DFT results

1. RuCo4Ni (Amm2), (110) facet, 6.4 Å film: vdW-DF2 density of states within about 0.2 eV of the Fermi level 1.601 states/eV per atom, spin polarisation near the Fermi level -34.41 %, largest spin moment on one atom 1.839 μB
2. Nb2Si (I4/mcm): HSE06 density of states within about 0.2 eV of the Fermi level 0.495 states/eV per atom
3. WV3Se8 (Cm), two-dimensional crystal, 1 layer: LDA density of states within about 0.2 eV of the Fermi level 0.681 states/eV per atom, spin polarisation near the Fermi level 3.05 %, largest spin moment on one atom 0.508 μB
4. ordered Hf0.25Zr0.75N (P4/mmm), (110) facet, 11.4 Å film: HSE06 (remark: doubtful) density of states within about 0.2 eV of the Fermi level 0.257 states/eV per atom
5. Au4Ag3In2, (001) thin film, about 8 Å thick (on the ordered crystal's own axes), with Ni for the outermost Ag: SG4 density of states within about 0.2 eV of the Fermi level 0.564 states/eV per atom
6. LuAgSn, (10-10) thin film, about 8 Å thick, with Li for the outermost Ag: r2SCAN density of states within about 0.2 eV of the Fermi level 0.618 states/eV per atom
7. SrAgAl2Si (Imm2): vdW-DF-C09 density of states within about 0.2 eV of the Fermi level 0.221 states/eV per atom
8. MgScIr2Ga2 (P-3m1), (11-20) facet, 4.3 Å film: HSE12 (remark: doubtful) density of states within about 0.2 eV of the Fermi level 0.246 states/eV per atom
9. HfNbSn (I4/mmm), (100) facet, 4.0 Å film: r2SCAN density of states within about 0.2 eV of the Fermi level 1.255 states/eV per atom
10. YZn3 (Pnma), (001) facet, 14.9 Å film: BEEF-vdW density of states within about 0.2 eV of the Fermi level 0.634 states/eV per atom
11. Zr2B (R3m), (11-20) facet, 7.9 Å film: PBEsol (remark: doubtful: the cells may differ in a second way, such as a distortion that only some of them made, so their differences needn't come from the stated change) density of states within about 0.2 eV of the Fermi level 1.087 states/eV per atom
12. Sc6Sb3AsSe2 (C2/m), (010) facet, 11.8 Å film: vdW-DF-cx density of states within about 0.2 eV of the Fermi level 0.522 states/eV per atom